Calculated properties

aminated monoclinic HfO2(001) (bridging NH2: 3.8 nm⁻², bridging OH: 3.8 nm⁻²), O atom (bonded to 2 O) of intact adsorbed O3, 0.95 nm⁻² coverage | r²SCAN on r²SCAN+rVV10 geometries (remark: the surface is metastable, as it has a lower form; at best metastable, as a reacted form is lower; a bond of the surface opens; less sure, as electrons probably drifted into a level that the hole pulls down) | final-state Bader charge of O, including the core-hole charge 0.04 e | extra electrons in the adsorbate's Bader volumes with the core hole relative to the ground state (overestimate of charge transfer) 0.41
bare (0001)-oriented slab of hexagonal La2O3, surface O atom (bonded to 4 La; 0.7 Å below the adsorbate-free surface's top heavy atom) beside intact adsorbed acetylacetone (enol), 0.83 nm⁻² coverage | r²SCAN on r²SCAN+rVV10 geometries (remark: at best metastable, as a reacted form is lower) | atoms-in-molecules (AIM) charge on O in the ground state -1.35 e
corundum (aluminum oxide), hafnium–oxygen defect pair (Hf_Al–O_i), charge +1, atom: O with 1 O at 1.43 Å, 1 Al at 1.73 Å and 1 Hf at 2.25 Å, part of the defect | r2SCAN | QTAIM atomic charge of O in the ground state -0.76 e | Δq_Bader(O) relative to the pristine bulk 0.91 e
bare monoclinic ZrO2(-111), surface O atom (bonded to 2 Zr, and to Ta of the adsorbate; 0.1 Å above the adsorbate-free surface's top heavy atom) beside reacted Ta(NtBu)(NEt2)3 (split into C12H29N3Ta (on O and Zr) and C4H10N (on Zr)), coverage 0.56 per nm² | r²SCAN on r²SCAN+rVV10 geometries (remark: other products may be lower) | atoms-in-molecules (AIM) charge on O in the ground state -1.24 e | final-state Bader charge of O, including the core-hole charge -0.77 e
HZO in Pc, lanthanum–yttrium defect pair (La_Hf–Y_Hf), ferroelectric orthorhombic phase with alternating (001) planes of Hf and Zr, q = 0 | r2SCAN | Bader atomic charge at a single O site (distance to defect centre: 1.5 Å) -0.75 e | Bader atomic charge at a single O site (distance to defect centre: 1.8 Å) -1.35 e | Bader atomic charge at a single O site (distance to defect centre: 2.2 Å) -1.35 e | Bader atomic charge at a single O site (distance to defect centre: 2.7 Å) -0.76 e | Bader atomic charge at a single O site (distance to defect centre: 2.8 Å) -1.32 e | average Bader charge of 2 O atoms 2.9 Å from the defect center -1.31 e
beta-Ga2O3 in C2/m, Al on Ga's site next to Be on Ga's site, charge -1, on the Ga site with 6 O at 1.94 to 2.07 Å and the Ga site with 4 O at 1.84 to 1.87 Å, atom: O with 1 Be at 1.84 Å, 2 Ga at 1.98 to 2.07 Å and 1 Al at 1.99 Å, 1.8 Å from the defect | r2SCAN | QTAIM atomic charge of O in the ground state -1.48 e | Δq_Bader(O) relative to the pristine bulk -0.17 e
(101) face of alpha-cristobalite SiO2 carrying 4.9 hydroxyls per square nanometre as single silanols, O atom (in C2H6GaO3; bonded to 2 O) of the adsorbed product of the step O-GaMe2* + O3 → O-GaMe(OOOMe)* (earlier: GaMe3 binds at O-H and loses Me as CH4), 0.61 nm⁻² coverage | r²SCAN on r²SCAN+rVV10 geometries (remark: the product may have lower forms) | atoms-in-molecules (AIM) charge on O in the ground state -0.07 e